When the gas-phase dissociation BCl2(hfac) → BCl2 + hfac (hfac: hexafluoroacetylacetonato) is calculated with PBE0-D3(BJ)//ωB97X-D3(BJ) (remark: not checked against measurements), the bond dissociation energy at 0 K is 5.40 eV.

When the gas-phase dissociation NbCl5(PMe3) → NbCl5 + PMe3 is calculated with ωB97M-V//ωB97X-D3(BJ) (remark: not checked against measurements), the bond dissociation energy at 0 K is 1.32 eV.